First-principles data

According to PBEsol, KIrSe₂ [P3̄m1] (keeping the KIrS₂ lattice) has a shear modulus (Hill average) of 41.93 GPa, a Young's modulus (Hill average) of 111.9 GPa, an elastic constant C11 of 175.1 GPa, an elastic constant C12 of 103.3 GPa and an elastic constant C13 of 81.63 GPa. At the MEAM (force field) level, Cr₅Fe₃ [Cmmm] shows a shear modulus (Hill average) of 92.51 GPa, a Young's modulus (Hill average) of 239.7 GPa, a Poisson's ratio (Hill average) of 0.295, a longitudinal speed of sound in a polycrystal of 6.525 km/s, a transverse speed of sound in a polycrystal of 3.515 km/s and an elastic Debye temperature of 512.4 K. According to PET-OMat-S (machine-learned potential), GdAu₂Pb [Fm3̄m] has a shear modulus (Hill average) of 15.41 GPa, a Young's modulus (Hill average) of 43.38 GPa, an elastic constant C11 of 84.01 GPa, an elastic constant C12 of 75.37 GPa, an elastic constant C44 of 33.40 GPa and a Poisson's ratio (Hill average) of 0.408. At the SevenNet-0 (machine-learned potential) level, BaAl [P-1] shows a shear modulus (Hill average) of 8.03 GPa, a Young's modulus (Hill average) of 21.59 GPa, a Poisson's ratio (Hill average) of 0.344, a longitudinal speed of sound in a polycrystal of 3.001 km/s, a transverse speed of sound in a polycrystal of 1.465 km/s and an elastic Debye temperature of 147.8 K.